Within r2SCAN+rVV10, the reaction O-H* + HfCl4 → O-HfCl3* + HCl at a full inhibitor layer of phenylphosphonic acid (bound by PhPO3H2 + OH* → PC6H5O3* + H* + H2O; 3.3 per nm²), less one molecule per cell, on non-crystalline HfO2 with 6.7 surface OH groups per square nanometer (in-plane cell area 1.19 nm²) (remark: not checked against measurements; one patch of a glass that a learned potential made) is found to have a reaction energy (from the separated reactants to the separated products) of -0.65 eV.
The reaction N-H* + MoOCl4 → N-MoOCl3* + HCl on low-cristobalite SiO2(101) carrying 4.9 surface-bound NH2 species per nm² (in-plane cell area 1.63 nm²) was studied in HSE06-D3(BJ)//r2SCAN+rVV10 (remark: not checked against measurements; the slab has a lower form; the surface is metastable, as it has a lower form), where its reaction energy (from the separated reactants to the separated products) equals -0.55 eV.
Within optB88-vdW//r2SCAN+rVV10, the reaction [C8H17S]* + Ru(tmm)(CO)3 → [C8H17S]Ru(tmm)(CO)2* + CO (Ru(tmm)(CO)3 = tricarbonyl(trimethylenemethane)ruthenium) at a full inhibitor layer of 1-octanethiol (bound by OctSH → C8H17S* + ½ H2; 5.7 per nm²), less one molecule per cell, on bare Ru(0001) slab (in-plane cell area 1.57 nm²) (remark: not checked against measurements; the reference layer relaxed to a lower form) is found to have a reaction energy (from the separated reactants to the separated products) of 0.64 eV.
The reaction Ru(dmpd)2 → C14H21Ru* + H* (by C-H scission; Ru(dmpd)2 = bis(2,4-dimethylpentadienyl)ruthenium) at a full inhibitor layer of butanethiol (bound by BuSH → C4H9S* + ½ H2; 6.1 per nm²), less one molecule per cell, on bare Cu(111) (1.48 nm² cell) was studied in r2SCAN+rVV10 (remark: not checked against measurements; a product has no bond to the surface, and might desorb; a surface atom is drawn up, over an unknown barrier), where its reaction energy (from the separated reactants to the adsorbed products) equals 1.75 eV.